| Crystal | Space group | Theory | Bulk modulus [GPa] |
|---|---|---|---|
| FeCoPt2 | P4/mmm | DFT-r2SCAN | 224 |
| potassium peroxochromate (K<sub>3</sub>Cr(O<sub>2</sub>)<sub>4</sub>) | I-42m | DFT-r2SCAN | 40 |
| Ca3Se2S | Immm | DFT-r2SCAN | 55 |
| Fe<sub>5</sub>Ga<sub>2</sub>Mn<sub>5</sub> | Cm | DFT-r2SCAN | 106 |
| SrAuCd | Pnma | DFT-r2SCAN | 51 |
| CaGeO<sub>4</sub>Zn | Pnma | r2SCAN+U | 110 |
| GaHgSbTe | R3m | r2SCAN+rVV10 | 49 |
| Nb<sub>4</sub>O<sub>15</sub>Ra<sub>5</sub> | P-3m1 | DFT-r2SCAN | 114 |
| silver aluminum oxide (AgAlO<sub>2</sub>) | P6<sub>3</sub>/mmc | DFT-r2SCAN | 175 |
| Ta3In | Fm-3m | DFT-r2SCAN | 180 |
| Ni3RhSi2 | Pmc21 | DFT-r2SCAN | 225 |
| Ir<sub>5</sub>La<sub>7</sub> | C2/m | r2SCAN+rVV10 | 44 |
| double perovskite Ba<sub>2</sub>CaO<sub>6</sub>Te | - | DFT-r2SCAN | 118 |
| Ruddlesden–Popper Sr3Ti2O7 | I4/mmm | r2SCAN+rVV10 | 159 |
| Y5Hf3N8 | R-3m | DFT-PBEsol | 212 |
| B<sub>2</sub>Ir<sub>2</sub>Nd | Fddd | DFT-r2SCAN | 204 |
| Ge<sub>2</sub>In<sub>6</sub>O<sub>9</sub>Pt | Fm-3m | r2SCAN+rVV10 | 145 |
| GeNb3Te6 | Pnma | r2SCAN+rVV10 | 38 |
| Cd<sub>5</sub>Sc | Cmmm | DFT-r2SCAN | 65 |
| Ni2RhB | Cmcm | DFT-r2SCAN | 253 |
| FeZn<sub>6</sub> | Fm-3m | DFT-r2SCAN | 95 |
| La<sub>4</sub>Sb<sub>2</sub>Te | I-42d | r2SCAN+rVV10 | 61 |
| As<sub>4</sub>BeGe<sub>2</sub>Hg | I-4 | DFT-r2SCAN | 69 |
| BaF<sub>4</sub>Pd | I4/mcm | DFT-r2SCAN | 62 |
| C<sub>3</sub>Nd<sub>2</sub>W<sub>2</sub> | C2/m | DFT-r2SCAN | 162 |
| ordered CuTe<sub>0.25</sub>S<sub>0.75</sub> | Pmn2<sub>1</sub> | DFT-r2SCAN | 80 |
| BaCdO<sub>2</sub> | P3<sub>1</sub>21 | DFT-r2SCAN | 75 |
| ordered YW<sub>0.0625</sub>Mo<sub>0.9375</sub>O<sub>3</sub> | P-1 | r2SCAN+U | 186 |
| C15 HfW<sub>2</sub> | Fd-3m | DFT-r2SCAN | 232 |
| BiCu<sub>8</sub>Nb<sub>4</sub>O<sub>32</sub>Sr<sub>8</sub>Y<sub>3</sub> | P1 | r2SCAN+U | 124 |
| Ga2MoO6 | Pbcn | r2SCAN+rVV10 | 215 |
| LaNiBN | P4/nmm | DFT-r2SCAN | 158 |